{"formula": "MgHgPb2S2Se2", "sg": "P2/m", "xc": "MACE-MPA-0 (machine-learned potential)", "remark": "doubtful: the cell and its end members may not have kept one structure", "energy of mixing from MgPbSSe and HgPbSSe in the P2/m structure [meV/atom]": 29.00}